Computed values

compound & space group & system & functional & remark & EA [eV] & measured \\
\hline
aurivilliusite (Hg2OI) & - & sheet, 2L & PBE+D3(BJ) & doubtful: the cells may differ in a second way, such as a distortion that only some of them made, so their differences needn't come from the stated change & 4.19 & - \\
AlN & F-43m, no. 216 & (110) face, film thickness 4.6 Å & HSE & - & 3.19 & AlN (wurtzite, P63mc): electron affinity 1.9 eV (298 K) \\
W2Se3Te & Pmc21 & sheet, 1 layer & HSE06@PBE & doubtful & 3.37 & - \\
zinc-blende InSb & F-43m & (110) surface, 4.7 Å film & revPBE & - & 3.62 & electron affinity 4.59 eV (single crystal, (110) face, photoelectric threshold minus gap) \\
CaZn2Sb2 & - & (10-11) film, ~14 Å thick, outermost Zn replaced by Cd & GGA-PBE & - & 3.51 & - \\
ordered Sc0.25Ga0.25Al0.5N & P4mm, no. 99 & (110) face, film thickness 10.7 Å & GGA-PBE & - & 3.10 & - \\
ferruccite (NaBF4) & Cmcm, no. 63 & (001) face, film thickness 6.9 Å & GGA-PBEsol & - & 1.54 & - \\
Ba2SnO4 & - & (001) film, ~13 Å thick, outermost Ba replaced by Pb & WC & - & 2.85 & - \\
KNa2Cl3 & Immm, no. 71 & (010) face, film thickness 14.8 Å & GGA-PBEsol & - & 1.51 & - \\
ordered In0.5Al0.5P0.5As0.5 & R3m, no. 160 & (11-20) face, film thickness 8.1 Å & GGA-PBE & - & 3.89 & - \\
HfGeTe4 & Cmc21, no. 36 & (110) face, film thickness 11.5 Å & GGA-PBE & - & 4.24 & - \\
InGaSe2 & P63mc & sheet, 4 layers & PBE+D3(BJ) & doubtful & 5.07 & - \\